{"compound": "amorphous multicomponent oxide with In, Ga and Zn cations in a mole ratio of 1:3:6", "system": "Zn atom (bonded to 4 O; 3.87 Å from the defect) at interstitial H (charge -1; as a hydroxyl; nearest metals Ga at 2.5 Å, Zn at 2.5 Å, In at 3.0 Å, In at 3.0 Å and Ga at 3.0 Å)", "method": "HSE06 on r²SCAN geometries", "remark": "such values missed their lab check; a learned potential made the glass; it may ionize in a larger cell; metals trap two of the electrons, and in HSE06 such forms are almost never as stable as charge +1", "C_Q (e²qQ/h) of ⁶⁷Zn [MHz]": 18.8}
{"compound": "a-GaZnO (Ga:Zn = 1:5)", "system": "Zn atom (bonded to 4 O; 3.90 Å from the defect) at interstitial H (charge -1; as a hydroxyl; nearest metals Zn at 2.4 Å, Zn at 2.5 Å, Zn at 2.6 Å, Zn at 2.6 Å and Zn at 2.8 Å)", "method": "r²SCAN", "remark": "such values missed their lab check; a learned potential made the glass; it may ionize in a larger cell; metals trap two of the electrons, and in HSE06 such forms are almost never as stable as charge +1; includes a lasting rearrangement of the glass; the sign means little, as η is near 1", "C_Q (e²qQ/h) of ⁶⁷Zn [MHz]": 24.3, "electric field gradient asymmetry parameter": 0.96}
{"compound": "a-GaZnO (Ga:Zn = 1:2)", "system": "Zn atom (bonded to 4 O; 3.25 Å from the defect) at an O vacancy holding one H (charge +1; as H on metal; the missing O was bonded to 1 Ga and 3 Zn; nearest metals Zn at 1.7 Å, Zn at 2.3 Å, Zn at 2.5 Å, Zn at 2.6 Å and Ga at 3.3 Å)", "method": "r²SCAN", "remark": "such values missed their lab check; a learned potential made the glass; includes a lasting rearrangement of the glass", "C_Q (e²qQ/h) of ⁶⁷Zn [MHz]": -14.0, "electric field gradient asymmetry parameter": 0.40}
{"compound": "a-InZnO (In:Zn = 1:5)", "system": "Zn atom (bonded to 4 O at 1.93 to 2.14 Å), defect-free quenched configuration #5", "method": "HSE06 on r²SCAN geometries", "remark": "such values missed their lab check; a learned potential made the glass", "C_Q (e²qQ/h) of ⁶⁷Zn [MHz]": 31.3}
{"compound": "amorphous In-Zn oxide (In:Zn = 1:2)", "system": "Zn atom (bonded to 4 O; 3.00 Å from the defect) at an O vacancy with two H 4.1 and 4.2 Å away (charge 0; as two H on metals; the missing O was bonded to 4 In; the metals nearest to the vacant site are In at 2.3 Å, In at 2.6 Å, In at 2.6 Å, In at 2.8 Å and Zn at 3.0 Å)", "method": "HSE06 on r²SCAN geometries", "remark": "such values missed their lab check; a learned potential made the glass", "C_Q (e²qQ/h) of ⁶⁷Zn [MHz]": 17.5}
{"compound": "amorphous In-Zn oxide (In:Zn = 1:3)", "system": "Zn atom (bonded to 4 O; 3.44 Å from the defect) at an O vacancy holding one H (charge +1; as H on metal; the missing O was bonded to 1 In and 3 Zn; nearest metals Zn at 2.0 Å, Zn at 2.1 Å, In at 2.4 Å, Zn at 2.8 Å and Zn at 3.4 Å)", "method": "r²SCAN", "remark": "such values missed their lab check; a learned potential made the glass", "C_Q (e²qQ/h) of ⁶⁷Zn [MHz]": 10.5, "electric field gradient asymmetry parameter": 0.55}
{"compound": "a-InGaZnO4 at a low density of 4.75 g/cm³", "system": "Zn atom (bonded to 4 O; 3.60 Å from the defect) at an O vacancy (charge +2; the missing O was bonded to 3 In and 1 Ga; nearest metals In at 2.0 Å, In at 2.2 Å, Ga at 2.4 Å, In at 2.8 Å and Zn at 3.6 Å)", "method": "r²SCAN", "remark": "such values missed their lab check; a learned potential made the glass; includes a lasting rearrangement of the glass", "C_Q (e²qQ/h) of ⁶⁷Zn [MHz]": -16.6, "electric field gradient asymmetry parameter": 0.71}
{"compound": "amorphous In-Ga-Zn oxide (In:Ga:Zn = 2:1:3)", "system": "Zn atom (neighbours O at 1.92, 1.93, 2.05 and 2.12 Å; nearest metal Ga at 2.78 Å; 3.74 Å from the defect) at an O vacancy (charge +2; the missing O was bonded to 2 Ga and 2 Zn; nearest metals Ga at 1.9 Å, Zn at 2.4 Å, Ga at 2.4 Å, Zn at 2.5 Å and Zn at 3.6 Å)", "method": "LAK on r²SCAN geometries", "remark": "such values missed their lab check; a learned potential made the glass; includes a lasting rearrangement of the glass", "C_Q (e²qQ/h) of ⁶⁷Zn [MHz]": 27.2, "electric field gradient asymmetry parameter": 0.42}
{"compound": "a-InZnO (In:Zn = 2:1)", "system": "Zn atom (bonded to 4 O; 3.94 Å from the defect) at an O vacancy holding one H (charge +1; as H on metal; the missing O was bonded to 2 In and 1 Zn; nearest metals Zn at 1.8 Å, In at 2.1 Å, In at 2.6 Å, In at 3.7 Å and Zn at 3.8 Å)", "method": "r²SCAN", "remark": "such values missed their lab check; a learned potential made the glass; includes a lasting rearrangement of the glass", "C_Q (e²qQ/h) of ⁶⁷Zn [MHz]": 33.3, "electric field gradient asymmetry parameter": 0.50}